Within HSE06 with spin–orbit coupling, an In0.4375Al0.5625As0.8125P0.1875/In0.5625Al0.4375As0.5P0.5 heterostructure grown on InP(001) is found to have an Ec(In0.5625Al0.4375As0.5P0.5) - Ec(In0.4375Al0.5625As0.8125P0.1875) of -0.020 eV, an Ev(In0.4375Al0.5625As0.8125P0.1875) - Ev(In0.5625Al0.4375As0.5P0.5) of 0.067 eV, a calculated band gap of In0.4375Al0.5625As0.8125P0.1875 of 1.629 eV and a calculated band gap of In0.5625Al0.4375As0.5P0.5 of 1.675 eV.
Within HSE06 with spin–orbit coupling, a MgS0.5Te0.5/MgS0.125Se0.3125Te0.5625 heterostructure grown on GaSb(001) is found to have an Ec(MgS0.125Se0.3125Te0.5625) - Ec(MgS0.5Te0.5) of -0.032 eV, an Ev(MgS0.5Te0.5) - Ev(MgS0.125Se0.3125Te0.5625) of -0.093 eV, a calculated band gap of MgS0.5Te0.5 of 2.958 eV and a calculated band gap of MgS0.125Se0.3125Te0.5625 of 2.833 eV.
an AlAs/In0.125Ga0.875As0.6875P0.3125 heterostructure grown on GaAs(001) was studied in HSE06 with spin–orbit coupling, where its Ec(In0.125Ga0.875As0.6875P0.3125) - Ec(AlAs) equals -0.063 eV, its Ev(AlAs) - Ev(In0.125Ga0.875As0.6875P0.3125) equals -0.469 eV, its calculated band gap of AlAs equals 1.971 eV and its calculated band gap of In0.125Ga0.875As0.6875P0.3125 equals 1.439 eV.
Within HSE06 with spin–orbit coupling, a GaAs/Si0.03125Ge0.96875 heterostructure grown on Ge(110) (remark: this method failed a lab check: barrier for electrons) is found to have an Ec(Si0.03125Ge0.96875) - Ec(GaAs) of -0.016 eV.